DFT results

crystal	symmetry	functional	result
PbCuAgGeS3Se	P1, triclinic	PET-OMat-S (machine-learned potential)	lowest optical phonon at the zone centre (negative if imaginary) 23.06 cm⁻¹
ScCuAg2	P4mm, tetragonal	r2SCAN+SOC	density of states within about 0.2 eV of the Fermi level 0.418 states/eV per atom; mean Fermi velocity 5.737 10⁵ m/s